At the r2SCAN meta-GGA level, BaSrCa2O8 (space group C2/m) shows an enthalpy of formation of -2.06 eV/atom.

According to SevenNet-0 (machine-learned potential), Li4HgN2 (space group R-3m) has an enthalpy of formation of -0.26 eV/atom.